DFT-HSE06 gives an O vacancy with added NH near the interface of monoclinic HfO2(001) on amorphous SiO2 (6.2 Å into the amorphous SiO2 from interface 1) (remark: one site in one model; shallow levels aren't counted) a preferred charge state with EF at the top of the valence band of monoclinic HfO2 of 1 e and a q_stable (EF at CBM of m-HfO2) of 0.00 e.